crystal, symmetry, functional, result
Ag2B2Te3S(11-1) surface, C2, r2SCAN, surface energy σ 0.2 J m⁻²
Sr6HfO8, Fm-3m, r2SCAN+rVV10, ρ 5.37 g/cm³; signed distance to the hull of all other phases (positive above) 36 meV atom⁻¹; atomization energy per atom 5.97 eV per atom